Calculated properties

When thermal ALD of Mo on Mo(110) from Mo((CH3)3CN)2(N(CH3)2)2, then O2, then CH3OH (doses: 10 Pa for 2 s then 100 Pa for 10 s then 100 Pa for 10 s, with 5 s purges) is calculated with a mean-field microkinetic model on r2SCAN+rVV10//rev-vdW-DF2 (worse than guessing on published processes) (remark: this model missed its lab check; the model has no sink for the precursor's carbon, so any that stays limits growth; saturation is unsure, as dense layers rebuild the surface; no growth of Mo; that may be false, as this functional puts deposition too far uphill; not yet steady), the net Mo GPC at 400 °C is 0.011 atoms/nm².

When MoBr4/SiCl4/H2 thermal ALD of MoSi2 (dosed in that order) on Si-terminated t-MoSi2(112) (t = tetragonal) (doses: 10 Pa for 2 s then 100 Pa for 10 s then 100 Pa for 10 s, with 5 s purges) is calculated with a mean-field microkinetic model on optB88-vdW//rev-vdW-DF2 (worse than guessing on published processes) (remark: this model missed its lab check; growth from the precursor alone may be false; some by-products' volatility is assumed; no growth of MoSi2, with solid MoBr2 favoured; that may be false, as this functional puts deposition too far uphill), the net Mo GPC at 100 °C is 0.00 atoms/nm² and the net Si GPC at 100 °C is 0.00 atoms/nm².

When Mo3Si-on-Mo3Si(110) thermal ALD (Si-terminated starting surface, Mo(CO)6 pulse then SiH3Cl pulse) (doses: 10 Pa for 2 s then 100 Pa for 10 s, with 5 s purges) is calculated with a mean-field microkinetic model on r2SCAN+rVV10//rev-vdW-DF2 (worse than guessing on published processes) (remark: this model missed its lab check; growth from the precursor alone may be false; the model has no sink for the precursor's carbon, so any that stays limits growth; no growth of Mo3Si; that may be false, as this functional puts deposition too far uphill), the net Mo GPC at 100 °C is 0.00 atoms/nm², the net Si GPC at 100 °C is 0.00 atoms/nm², the net Mo GPC at 200 °C is 0.00 atoms/nm², the net Si GPC at 200 °C is 0.00 atoms/nm², the net Mo GPC at 300 °C is 0.0092 atoms/nm² and the net Si GPC at 300 °C is 0.018 atoms/nm².